Computed values

formula  system  method  F effective coordination number  mean bond length of fluorine atoms [Å]
co-substituted orthorhombic HfO₂ (space group Pbcn, No. 60) with 12.5% Sc occupancy of the cation sites and 6.25% F occupancy of the anion sites  no applied stress, one SQS realization with cell contents Hf₂₈Sc₄O₆₀F₄  r2SCAN+rVV10  2.9  2.205
HfO₂:La,F (antipolar Pbca, La = 3.12% of cations, F = 1.56% of anions)  no applied stress, one SQS realization with cell contents Hf₃₁LaO₆₃F  r2SCAN+rVV10  2.6  2.204
polar orthorhombic (Pca21) ZrO₂ with Gd on 12.5% of the cation sites and F on 6.25% of the anion sites  no applied stress, one SQS realization with cell contents Zr₂₈Gd₄O₆₀F₄  r2SCAN+rVV10  2.8  2.237
tetragonal (P42/nmc) HfO2 with Al on 6.25% of the cation sites and F on 3.12% of the anion sites  stress-free, one quasi-random Hf30Al2O62F2 cell  r2SCAN+rVV10  1.8  2.051